Q: What does B2GP-PLYP-D3(BJ)//ωB97X-D3(BJ) give for gaseous Ta(iPr)Cl4 (name: tetrachloro(isopropyl)tantalum) (remark: not checked against measurements)?
A: The vertical ionization energy is 9.90 eV, the ionization energy (adiabatic) is 8.38 eV, the vertical electron affinity is 1.76 eV, the adiabatic electron affinity (AEA) is 2.04 eV and the anion vertical electron detachment energy (VEDE) is 2.30 eV.

Q: What does r2SCAN+rVV10 give for O2 adsorbed on amorphous HfO2 with 6.7 F per nm² (coverage 0.84 per nm², intact) (remark: one small patch, and a learned potential made the glass; the surface is metastable, as it has a lower form)?
A: The shortest O(adsorbate)-Hf(surface) bond length is 2.79 Å and the largest change in O–O bond distance upon adsorption is -0.001 Å.